Computed values

Within LDA, Al₈Fe₄Hf [I4/mmm] (under 7.5 GPa) is found to have a mean atomic volume of 12.7 Å³/atom.
Zr₂Hf₂O [P4/mmm] was studied in LDA, where its stiffness matrix element C33 equals 238.3 GPa, its stiffness matrix element C44 equals 88.55 GPa, its VRH Poisson's ratio equals 0.286, its longitudinal acoustic velocity (polycrystalline average) equals 4.932 km/s, its transverse elastic wave velocity in the polycrystal equals 2.699 km/s and its Debye characteristic temperature from elastic data equals 345.6 K.
Within mBEEF, Fe₅Ge [P3̄m1] (ferromagnetic) is found to have a DOS within ~0.2 eV of E_F of 0.623 states/eV per atom, a spin polarization near E_F of -45.38 % and a largest on-site spin moment of 2.669 μB.
ZnNiRhMn [Pmmm] was studied in PBEsol (remark: without LO-TO splitting), where its highest Γ-point phonon frequency equals 283 cm⁻¹.
Within HSE06, Rb₂UO₄ (rubidium uranate) [I4/mmm] is found to have an average electron effective mass of 2.63 m0.
Within PBEsol, Sc₃S [R3̄c] is found to have a mean atomic volume of 21.7 Å³/atom.
Mg2In3MnS8 [R-3m] was studied in PBEsol+DMFT, where its largest paramagnetic-state d-shell local moment at long times equals 3.992 μB and its largest instantaneous d-shell magnetic moment equals 4.114 μB.
A two-dimensional structure of InSe (indium monoselenide) was studied in PBEsol+D3(BJ), where its electron affinity equals 4.18 eV.
VKHFCl₂ [Pmmm] was studied in TASK, where its magnetic moment equals 0.33 Bohr magnetons per atom.
Within PBE, NbCr2Rh3 [Pmma] is found to have a magnetic moment of 0.00 Bohr magnetons per atom.
V₂FeS₆ [C2/m] was studied in rev-vdW-DF2, where its mean atomic volume equals 16.8 Å³/atom.
C34H16 [P21/c] (-2.25% biaxial strain in the (001) plane, other dimensions held) was studied in HSE06+D3, where its calculated direct band gap equals 2.034 eV and its directionally averaged hole effective mass (harmonic mean) equals 2.570 m0.
Within r2SCAN, Y2CoMnO6 [R-3] (remark: doubtful: the run may have ended in a false, metastable or unconverged electronic or spin state) is found to have a magnetic moment of 0.00 Bohr magnetons per atom.
Ru₅Co₃Ni₂ [Amm2] (Amm2 ordering, 50% unlike pairs) was studied in MACE-MPA-0 (machine-learned potential), where its energy relative to the Amm2 ordering with 60% unlike pairs equals 13.06 meV per atom.
Within HSE06, TaInAgLiTe₄ [P222] (remark: doubtful: it includes the strain energy of another functional's geometry) is found to have a ΔH_f of -0.29 eV atom⁻¹.
Within HSE06, Sc₂SiSe [R3̄m] (uniaxial [112̄0] strain of +3%, laterally clamped) is found to have a calculated bandgap of 0.00 eV.
BI₃ (boron triiodide) [P6₃/m] (under 8 GPa) was studied in rev-vdW-DF2, where its K_0 equals 48 GPa.
Experimentally, unstrained SiC (α, P63mc) has an electron mass of 0.6 m_e (averaged effective mass). Within HSE06, SiC (silicon carbide) [P3m1] (ε_biax = +2% in the (112̄0) plane) is found to have an average electron effective mass of 0.35 m0.
Within r2SCAN, Ga₂B₂As₃Sb [P3m1] is found to have a mean atomic volume of 19.3 Å³/atom.
SnZr₃HfO₁₀ [R3m] was studied in LDA (remark: doubtful: it includes the strain energy of another functional's geometry), where its ΔH_f equals -3.50 eV atom⁻¹.
Within r2SCAN, Nb₄Ti₃N₇ [R3̄m] (under 6 GPa) is found to have a lattice parameter a of 3.027 angstrom, a length of lattice vector c of 53.10 angstrom, a mass density of 7.249 g/cc and a mean nearest-neighbour distance of 2.148 angstrom.
C6H4BBrO2 [C2/c] (-0.75% biaxial strain in the (001) plane) was studied in rVV10, where its average electron effective mass equals 1.43 m0.
Within r2SCAN+D3(BJ), CaSbS₃ [R3̄] is found to have a lattice parameter a of 6.754 angstrom, a length of lattice vector c of 20.04 angstrom, a mass density of 3.248 g/cc and a mean nearest-neighbour distance of 2.449 angstrom.
Within GW (G0W0@PBEsol), NbInF₈ [Amm2] is found to have a threshold energy for strong absorption (10 per micrometer) of 9.126 eV, a reflectance R at λ = 589 nm of 4.315 %, a refractive index at a wavelength of 589 nm of 1.524, a k at 589 nm of 0.000, a refractive index at a wavelength of 193 nm of 1.633 and a k at 193 nm of 0.000.